First-principles data

We ran vdW-DF2 on the (010) surface plane of AuAg<sub>5</sub>Zn<sub>6</sub> intermetallic [Cmmm] (film 19.7 angstroms in thickness) (remark: doubtful) and found that its work function is 4.90 eV.
When the (100) surface plane of CaAg<sub>2</sub>Ga intermetallic [Pnma] (film 3.9 angstroms in thickness) is calculated with MS-B86bl, the computed band gap is 0.00 eV.
When a neutral zirconium vacancy in GeSi<sub>2</sub>Ti<sub>3</sub>Zr<sub>3</sub> [P31m] (27-atom supercell) is calculated with PBEsol+DMFT, the largest lasting moment of a d shell in the paramagnet is 0.249 μB and the largest instantaneous moment of a d shell is 1.644 μB.
We ran DFT-LDA on an arsenic dopant on a sulfur site (site 2 of 6) in Mo<sub>3</sub>S<sub>6</sub>Se<sub>2</sub>Sn [P3m1] (on 1 of 18 sublattice sites) and found that its density of states within about 0.4 eV of the Fermi level is 0.156 states/eV per atom.
When the (0001) surface plane of Rh<sub>2</sub>Cu<sub>2</sub>Zn<sub>3</sub> intermetallic [R-3m] (film 6.0 angstroms in thickness) is calculated with DFT (PBEsol), the computed band gap is 0.00 eV.
We ran r2SCAN meta-GGA on BrCl<sub>3</sub>GeRb<sub>2</sub> [Fmm2] and found that its volume is 32.7 Å³ per atom.
We ran r2SCAN+SOC on La<sub>5</sub>ZrZn<sub>6</sub>Sn<sub>6</sub> intermetallic [P31m] (near pair) and found that its density of states within about 0.4 eV of the Fermi level is 0.345 states/eV per atom.
When a beryllium dopant on an antimony site (site 2 of 3) in SbTe [P-3m1] (on 1 of 18 sublattice sites) is calculated with rev-vdW-DF2, the substitution energy is 0.46 eV.
When a sheet of ZrNbTe4 [C2/m] (1 layer) is calculated with HSE06+D3(BJ), the work function is 4.70 eV.
We ran r2SCAN meta-GGA on Ga substituting for Ge in K4Au7Ge2 [R-3m] (1 in 4) and found that its lattice constant a is 6.508 Å, its lattice constant c is 28.13 Å, its mean distance from the doped site to its 4 nearest neighbours is 2.476 Å and its change in volume per atom is 0.331 %.
We ran HSE06 hybrid DFT on a neutral boron vacancy in yttrium iron boride YFeB [P4/nmm] (24-atom supercell, elemental reference states) (remark: doubtful: it includes the strain energy of another functional's geometry) and found that its defect formation energy is 1.26 eV.
When a neutral Zr vacancy (next to 2 Sc and 9 Zr) in ScZr7 [Immm] (24-atom cell) is calculated with DFT (PBEsol), the density of states within about 0.4 eV of the Fermi level is 1.185 states/eV per atom.
We ran HSE12s on the (010) surface plane of MnPt<sub>3</sub>Cu intermetallic [Cmcm] (film 9.2 angstroms in thickness) (remark: not the ground state; doubtful: it includes the strain energy of another functional's geometry) and found that its surface energy is 1.66 J/m².
We ran r2SCAN+D4 on the (010) surface of Mg3SSe2 [Immm] (10.7 Å film) and found that its electron affinity is 2.69 eV.
We ran r2SCAN meta-GGA on neutral oxygen in an interstitial position in ordered Sn<sub>0.5</sub>Ge<sub>2</sub>Si<sub>0.5</sub>N<sub>4</sub> [F-43m] (28-atom supercell, elemental reference states) and found that its defect formation energy is 0.64 eV.
When a gallium dopant on an aluminum site (site 4 of 4) in ScHf<sub>2</sub>Al<sub>9</sub> intermetallic [P4/mmm] (on 1 of 36 sublattice sites) is calculated with HSE06 hybrid DFT, the density of states within about 0.4 eV of the Fermi level is 0.311 states/eV per atom.
When the (010) surface of YNbO4 [P2/c] (5.4 Å film) is calculated with DFT (PBEsol), the ionization potential is 7.05 eV.
When a film with its surfaces parallel to the (100) planes of strontium copper arsenide SrCu<sub>2</sub>As<sub>2</sub> (~11 Å thick, indexed on the ordered crystal's axes, outermost Cu replaced by Pd) is calculated with HISS, the computed band gap is 0.00 eV.
We ran optB88-vdW on the (100) surface plane of tin mercury sulfide SnHg<sub>3</sub>S<sub>4</sub> [I-42m] (film 6.0 angstroms in thickness) and found that its ionization potential is 5.60 eV.
When the (001) surface plane of silver telluride Ag<sub>3</sub>Te<sub>2</sub> [P-42<sub>1</sub>m] (film 5.1 angstroms in thickness) is calculated with BLYP (remark: doubtful: it includes the strain energy of another functional's geometry), the surface energy is 0.11 J/m².
When Ti substituting for Bi in rhombohedral BiAlO3 [R3c] (1 in 8) is calculated with TASK, the net spin moment of the cell is 1 μB and the largest spin moment on one atom is 0.933 μB.
When the (100) surface of Cs2UO4 [I4/mmm] (8.7 Å film) is calculated with HSE06 hybrid DFT, the computed band gap is 3.34 eV.
We ran HSE06 hybrid DFT on a neutral tellurium-on-tin antisite defect in a sheet of Se<sub>6</sub>Sn<sub>2</sub>Te (27-atom supercell) and found that its ionization potential is 5.93 eV.
We ran mBEEF on a neutral nitrogen vacancy (site 2 of 2) in C<sub>3</sub>Hf<sub>8</sub>N<sub>3</sub>S<sub>2</sub> [P-3m1] (48-atom supercell) and found that its density of states within about 0.4 eV of the Fermi level is 0.305 states/eV per atom.